Calculated properties

formula & space group & system & functional & remark & result & measured \\
\hline
Cs₂PtF₄Cl₂ & I4/mmm, No. 139 & (100) face, t_film = 7.0 Å & HSE06 & - & calculated Eg (direct) 3.918 eV & - \\
Cr2Mn & P-3m1 & (10-11) surface, 9.9 Å film & HISS & doubtful: it includes the strain energy of another functional's geometry & E_surf 4.08 J/m^2 & - \\
FrLi₂P & Pmmn, No. 59 & - & PET-MAD-S 1.6 (machine-learned potential) & - & VRH shear modulus G 11.29 GPa; Young's modulus (Voigt–Reuss–Hill average) 29.11 GPa; maximum phonon frequency at Γ (simulation cell) 465.1 cm-1; Poisson's ratio (Voigt–Reuss–Hill average) 0.289; polycrystalline longitudinal elastic wave velocity vl 2.966 km s⁻¹; shear sound speed (polycrystalline) 1.615 km s⁻¹ & - \\
Mg2Zn2S3Te & Cm & (010) surface, 6.0 Å film & HSE06 & - & nearest-neighbor distance averaged over all atoms 2.369 Å; slab thickness d between the centres of the outermost atoms 4.835 Å; separation of the closest pair of atoms 2.269 Å & - \\
NbRh₅ & Cmmm, No. 65 & - & PET-OMAD-S (machine-learned potential) & without LO-TO splitting & highest phonon wavenumber at q = 0 (without LO–TO splitting) 241 cm-1 & - \\
Sc₂GaSn₃ & I4₁/amd, No. 141 & (001) face, t_film = 15.1 Å & HSE06 & doubtful: it includes the strain energy of another functional's geometry & E_surf 0.94 J/m^2 & - \\
CrB-type ScGa & - & (100) face, t_film = 7.9 Å & r2SCAN+SOC & - & calculated band gap Eg 0.00 eV & - \\
Au₂CuSn₄ & C2/m, No. 12 & (110) face, t_film = 3.9 Å & HSE06 & - & calculated band gap Eg 0.00 eV & - \\
Sc₃FeC₃ & Cmcm, No. 63 & Pt replacing Fe (Pt_Fe), 1/4 substitution & r2SCAN & - & density of electronic states g(E) within roughly 0.4 eV on either side of the Fermi level 0.454 states/eV per atom; spin polarization near EF 12.28 %; net spin magnetisation per cell 3.728 μB; highest spin moment of any atom 1.493 μB & - \\
MgCoAs & Pnma, No. 62 & (010) face, t_film = 5.9 Å & HSE06 & - & vacuum work function 4.41 eV & - \\
BeCu₂I₄ & I-42m, No. 121 & (101) face, t_film = 15.8 Å & WC & doubtful: it includes the strain energy of another functional's geometry & E_surf 0.11 J/m^2 & - \\
ScPtNiGa & P-6m2, No. 187 & (11-20) face, t_film = 8.3 Å & BEEF-vdW & doubtful: it includes the strain energy of another functional's geometry & E_surf 1.42 J/m^2 & - \\
ZrS2 & R-3m & sheet, 4 layers & HISS & - & electron effective mass 0.48 mₑ & - \\
NbWC₂ & Imm2, No. 44 & - & LDA & doubtful: it includes the strain energy of another functional's geometry & ΔH_mix relative to WC (P-6m2) and NbC (P-6m2) 5.436 meV atom⁻¹ & - \\
NaCNS & Pnma, No. 62 & - & LDA & - & calculated band gap Eg 3.89 eV & - \\
Co₅Ag₃ & P1, No. 1 & Au replacing Ag (Au_Ag) (next to 6 Ag and 6 Co), 1/12 substitution & optPBE-vdW & doubtful: it includes the strain energy of another functional's geometry & substitutional energy -0.32 eV & - \\
Cs₂BeO₂ & C2/m, No. 12 & (010) face, t_film = 5.9 Å & SG4 & doubtful: it includes the strain energy of another functional's geometry & E_surf 0.08 J/m^2 & - \\
Mg₄ZnSn₃ & P4/mmm, No. 123 & (110) face, t_film = 9.1 Å & r2SCAN & - & nearest-neighbor distance averaged over all atoms 2.960 Å; slab thickness d between the centres of the outermost atoms 7.336 Å; separation of the closest pair of atoms 2.756 Å & - \\
La2ScPd4Si3 & P-4m2 & neutral Pd vacancy (site 3 of 3), 30-atom cell, from the pure elements & PBEsol & - & formation energy 2.15 eV & - \\
Sc₂ZnAl₃ & P6₃/mmc, No. 194 & - & PBEsol & - & C33 169.7 GPa; C44 63.41 GPa; Poisson's ratio (Voigt–Reuss–Hill average) 0.207; polycrystalline longitudinal elastic wave velocity vl 6.908 km s⁻¹; shear sound speed (polycrystalline) 4.198 km s⁻¹; ΘD (elastic) 533.6 K & - \\
Ba2Lu2O5 & Ima2 & P substituting for O (site 1 of 3), 1 in 20 & WC & doubtful & calculated maximum bandgap in the neighbourhood of the Fermi energy 1.779 eV & - \\
CaB₂O₄ & P1, No. 1 & - & HSE06 & - & cell parameter a 5.180 Å; cell length b 11.96 Å; lattice parameter c 4.765 Å & - \\
GeS2 & P42/nmc & - & evGW0@r2SCAN & - & calculated maximum bandgap in the neighbourhood of the Fermi energy 2.843 eV; calculated HOMO-LUMO energy gap ΔEHL 2.843 eV & GeS2 (amorphous): optical gap 3.2 eV (298 K, approximate) \\
Hf₃ZrS₇Te & Pm, No. 6 & neutral S self-interstitial (Sᵢ), 24-atom supercell, referenced to the pure elements & rVV10 & - & formation energy 0.77 eV & - \\